## MgOs3B4 in Cmcm, no. 63
r2SCAN+rVV10 results
density: 12.68 g/cm³
cohesive energy: 6.85 eV/atom
states at Fermi level: 0.29 per eV per atom

## Ga27As26S in F-43m, no. 216
r2SCANh results
density: 5.22 g/cm³